r2SCAN0 predicts that rhombohedral KBOC (space group R3m, no. 160) has an E_form of -2.61 eV/atom.